DFT results

| formula | space group | method | log₁₀(T<sub>K</sub>/K) | fraction of time with no 4f electrons on Ce within the Kondo model [%] | average 4f hybridisation strength Δ in the 3 eV window just below E<sub>F</sub> [meV] |
|---|---|---|---|---|---|
| CeNiAl | P-62m | PBEsol | 3.7 | 39 | 183 |
| Ce2CuSi3 | P6/mmm | PBEsol | 1.1 | 2 | 81 |
| CeMg<sub>8</sub>Zn | C2/m | PBEsol | 3.3 | 27 | 114 |
| Ce2Mn2Cu6Zn9 | R-3m | PBEsol | 2.5 | 10 | 78 |